Computed values

Calculations on CaNiZnP$_2$ (space group No. 119) with r2SCAN yield a density of states within about 0.2 eV of the Fermi energy of 0.491 states/eV per atom.